Calculated properties

| Formula | System | Functional | Remark | Result |
|---|---|---|---|---|
| reaction Al(C2H5)3F* + TaF4* → Al(C2H5)2F* + Ta(C2H5)F4* on the Al-terminated Al3Ta(110) surface | - | RPBE//rev-vdW-DF2 | the saddle is only one stage's, and another may be higher; DFT didn't follow the whole path | E_act vs. separately adsorbed reactants 0.82 eV |
| vacancy-compensated Sr-doped Pca2₁ ZrO2 (Sr on 6.25% of cation sites, vacancies on 3.12% of O sites) with the dopants filling adjacent cation planes normal to b in turn | stress-free, Zr30Sr2O62 cell, lowest unconstrained path found for polarization reversal in 32 formula units | r2SCAN meta-GGA | not checked against measurements | energy barrier for polarization reversal 51.3 meV per formula unit |
| pair of neutral Cu and Sb atoms in vacuum | lowest electronic state found, relative to the separate atoms | scalar-relativistic ωB97M-V | not checked against measurements | interatomic potential at 0.3 Å 9119.7 eV; interatomic potential at 0.35 Å 6122.1 eV; interatomic potential at 0.4 Å 4292.2 eV; interatomic potential at 0.45 Å 3069.9 eV; interatomic potential at 0.5 Å 2184.5 eV; interatomic potential at 0.6 Å 1172.0 eV |
| wurtzite AlN alloyed with Mg and Ta at 25% and 12.5% of the cation sites, respectively | (0001) film at 0% biaxial strain, one quasi-random Al30Mg12Ta6N48 cell | r2SCAN+rVV10 | not checked against measurements | longitudinal acoustic velocity along c (open circuit) 7.94 km s⁻¹ |